Computed values

Crystal; Space group; Method; ΔEf [eV per atom]
Sr3Cr2MoO9; P63/mmc; PBE+U; -2.73